α-cristobalite SiO2(101) with 4.9 single silanols per nm², B atom (in B2H5; bonded to 4 H and B) of the adsorbed product of the step O-H* + B2H6 → O-B2H5* + H2, coverage 0.61 per nm² by PBEsol ΔSCF on r²SCAN+rVV10 geometries (remark: not checked against measurements; the product may have lower forms) => core-level B 1s binding-energy shift (relative to B bonded to 4 H and B in gaseous B2H6) -1.31 eV
wurtzite ZnO (space group No. 186), Cu–F defect pair (Cu_{Zn}–F_{O}), charge 0, atom: Zn with 3 O at 1.93 to 1.94 Å and 1 F at 2.08 Å, 2.1 Å from the defect by DFT (r2SCAN) => Bader charge of Zn (ground state) 1.29 e, change in the Bader charge of Zn (from the perfect crystal) 0.02 e
amorphous InGaZnO4 (cooled at 270 K/ps), Zn atom (bonded to 4 O; 2.38 Å from the defect) at interstitial H (charge -1; as a hydroxyl; nearest metals Zn at 2.4 Å, Zn at 2.5 Å, Ga at 2.5 Å, Zn at 2.9 Å and Zn at 3.1 Å) by DFT (r2SCAN) (remark: not checked against measurements; a learned potential made the glass; metals trap two of the electrons, and in HSE06 such forms are almost never as stable as charge +1; without the cell's charged background, about 0.2 eV higher per unit of positive charge; with the core hole its sign may differ) => initial-state Zn 1s binding-energy shift (relative to its element's mean in the defect-free film) 0.34 eV, initial-state Zn 1s binding-energy shift (relative to the same atom without the defect) 0.47 eV
Mo substituting for W at the (112)[1-10] symmetric tilt grain boundary in C11b WSi2, one solute atom per 0.82 nm² by DFT (PBEsol) (remark: not checked against measurements) => segregation energy from a substitutional site in bulk WSi2 (negative if bound) (most stable site) -0.01 eV
dimerized Si(100) (2×1) carrying 0.8 F atoms/nm² on former Cl sites of an adlayer of one Cl per dimer atom, recoil ejection of F from the surface, PKA: F with 1 F–Si bond to the surface, depth from topmost atom: 0.44 Å, E_PKA = 6.88 eV, direction: outward normal, cell: 1.18 nm², temperature: 0 K, one trajectory by r²SCAN molecular dynamics => greatest force pulling the F back 4.16 eV/Å, rise of the F at the greatest force 0.45 Å, angle of its flight from the normal (as the F comes clear) 18 degrees, kinetic energy of its lateral motion (as the F comes clear) 0.07 eV, kinetic energy of the slab (as the F comes clear) 0.34 eV, largest displacement in the slab (as the F comes clear) 0.47 Å
isolated Cl⁰–Ta⁰ atom pair, unrestricted formalism, lowest electronic state obtained by scalar-relativistic ωB97M-V (remark: unlike r2SCAN's) => net number of unpaired spins (0.7 Å apart) 0.00, net number of unpaired spins (1.2 Å apart) 2, net number of unpaired spins (1.3 Å apart) 2, net number of unpaired spins (1.4 Å apart) 2, net number of unpaired spins (1.5 Å apart) 2, net number of unpaired spins (1.6 Å apart) 2
clean (110) facet of Mo, HfCl4 adsorbed on a full inhibitor layer of 3-hexyne (bound by hexyne → C6H9* + ½ H2; 3.3 per nm²), less one molecule per cell,, in-plane cell area 1.54 nm², pressure of the gas 10 Pa by transition-state theory on optB88-vdW//r²SCAN+rVV10 (remark: not checked against measurements; it binds more strongly between the inhibitors; with estimated vibrations) => log10 of the equilibrium fractional coverage by the intact molecule, ignoring reactions (250 °C) -7.2
clean (110) facet of W, reaction AlCl3 → AlCl2* + Cl*, A = 1.13 nm² per cell by r²SCAN+rVV10 (remark: not checked against measurements) => reaction energy (from the separated reactants to the adsorbed products, with the surface annealed) -3.17 eV
an O vacancy in a stack of amorphous HfO2 between TiN(001) electrodes with 5.2 more O per nm², 9.7 Å from the electrode's outer plane at interface 1, in the amorphous HfO2, at a site bonded to 4 Hf, 8.6×10¹³ per cm² by DFT (r2SCAN) (remark: one site in one model; only metastable here) => charge state at the electrode's Fermi level 2 e, number of Bader electrons that the electrode gains from the defect 0.65, shortest distance across the vacancy, Hf-Hf 3.37 Å
fluorinated monoclinic HfO2(-111), with 18.3 F per nm², etch step *HfF4 + *O + HF(g) + HF(g) → *HfF4-F + *O-H + HF(g) (HF splitting its H-F bond over HfF4 and O, with a second HF as the proton's relay), at a site where one Hf atom starts bonded to O at 1.96, O at 1.98, O at 2.22, F at 2.01, F at 2.05, F at 2.14, F at 2.34 Å, 1.31 nm² cell by transition-state theory on ωB97M-V//r²SCAN+rVV10 (remark: not checked against measurements; the products lie above the transition state; the surface is metastable, as it has a lower form) => log10 of the rate constant of crossing the barrier in s⁻¹ (from the adsorbed state, 25 °C) -10.5, log10 of the rate constant of crossing the barrier in s⁻¹ (from the adsorbed state, 250 °C) -0.8, log10 of the rate constant of crossing the barrier in s⁻¹ (from the adsorbed state, 600 °C) 4.4
dissociation step CH3NC(CH3)(O)NCH3(ad) → MeC(NMe)2(ad) + O(ad) on Ru(10-11), Me-amd: N,N'-dimethylacetamidinate by RPBE//rev-vdW-DF2 (remark: not checked against measurements) => reaction energy (each species adsorbed separately) -1.22 eV
AlN (wurtzite), La content 8.33% of cation sites, (0001) film, εxx = εyy = -1%, single SQS cell (Al44La4N48) by r²SCAN+rVV10 => effective coordination number of Al 4.0, mean bond length of Al 1.895 Å, effective coordination number of La 4.1, mean bond length of La 2.301 Å, effective coordination number of N 3.7, mean bond length of N 1.899 Å